Calculated properties

* lonsdaleite Ge, 2H diamond input geometry: PET-OMAD-S (machine-learned potential) ΔE vs. the cubic diamond phase 5.11 meV atom⁻¹